Computed values

AlPt [P2_13, cubic], freestanding 2.93-nm-thick (100)-oriented thin film, 24 atomic planes, Al/Pt-terminated top and bottom, each cut 0.92 Å above the next Al/Pt plane, 300 K, J ∥ lower-σ in-plane <100> axis; PBEsol on rescaled r2SCAN geometries (remark: not checked against measurements); ballistic-limit G/W (chemical potential shift Δμ = -0.2 eV) 10.6 G₀/nm; ballistic-limit G/W (chemical potential shift Δμ = -0.1 eV) 7.43 G₀/nm; ballistic-limit G/W (chemical potential shift Δμ = +0.1 eV) 6.61 G₀/nm; ballistic-limit G/W (chemical potential shift Δμ = +0.2 eV) 7.21 G₀/nm
wurtzite ZnO [P6_3mc, hexagonal], zinc vacancy complexed with substitutional sulfur on the oxygen site, charge -2, atom: O with 3 Zn at 1.88 to 1.89 Å, 2.3 Å from the defect; HSE06 ΔSCF on r2SCAN geometries (remark: such values missed their lab check); O 1s core-level shift relative to the perfect crystal -1.94 eV
amorphous 1:4:1 indium-gallium-zinc oxide, H atom (neighbours Zn at 1.77 Å (which has 5 O); nearest O at 2.33 and 2.33 Å; H at 2.25 Å) with the most spin in its sphere at an O vacancy holding two H (charge +1; as two H on metals; the missing O was bonded to 3 Ga and 1 Zn; nearest metals Ga at 1.8 Å, Ga at 2.0 Å, Ga at 2.4 Å, Zn at 2.5 Å and Ga at 3.5 Å); LAK on r2SCAN geometries (remark: a learned potential made the glass; the structure isn't a minimum in HSE06; this form is never the stable one in HSE06); integrated s spin density within the atom's PAW sphere 0.278 electrons
the gas-phase reaction MoH2Cp2 + SiH3NHSiH3 → MoH(N(SiH3)2)Cp2 + H2, second reactant: a molecular model of an imide bridge; surface modeled: silicon nitride; ωB97M-V//ωB97X-D3(BJ) (remark: not checked against measurements); enthalpy change of the reaction at 298 K 8.1 kJ/mol; free enthalpy of reaction ΔrG at 100 °C and 1 bar 38.8 kJ/mol; free enthalpy of reaction ΔrG at 200 °C and 1 bar 46.4 kJ/mol; free enthalpy of reaction ΔrG at 300 °C and 1 bar 53.7 kJ/mol; free enthalpy of reaction ΔrG at 400 °C and 1 bar 60.7 kJ/mol
Al2Pt [Fm-3m, cubic], platinum–aluminum divacancy; RPBE (remark: the same calculation in r2SCAN missed its lab check on diffusion in compounds); migration barrier 1.10 eV; Q (formation plus migration), stoichiometric crystal at 300 °C 4.20 eV
OH-terminated amorphous Ta2O5 (4.7 OH nm⁻²), reaction OH* + EtOH → OEt* + H2O (EtOH = ethanol), A = 1.27 nm², P = 10 Pa; transition-state theory on r2SCAN+rVV10 (remark: this method missed its lab check on sticking probabilities; one patch of a glass that a learned potential made; the slab has a lower form); activation energy for reaction out of the adsorbed state from the Arrhenius equation at 250 °C 0.63 eV; log10 of the first-order pre-exponential factor for reaction of the adsorbed species in s⁻¹ at 250 °C 12.5; base-10 logarithm of the unimolecular rate constant from the adsorbed state in s⁻¹ at 250 °C 6.5; log10(k_rev/s⁻¹) at 250 °C 8.5; decadic logarithm of the reaction probability per incident molecule at 250 °C -0.4
5-layer stack of BN in Ab Ba Ac Cb Bc stacking, stacking sequence read from the bottom up, capital letters denote anions; r2SCAN+rVV10 (remark: not checked against measurements); CB edge position (M point) vs. top vacuum level -1.190 eV; fraction of the CBM state localized on layer 1 from the bottom 1 %; fraction of the CBM state localized on layer 2 from the bottom 8 %; fraction of the CBM state localized on layer 3 from the bottom 23 %; fraction of the CBM state localized on layer 4 from the bottom 45 %; fraction of the CBM state localized on layer 5 from the bottom 23 %
the reaction N2H4* → 2 NH2* on Ru(0001) precovered with 1.9 (EtCp) per nm², 1.59 nm² cell; RPBE//rev-vdW-DF2; reverse activation barrier from the separately adsorbed products 2.23 eV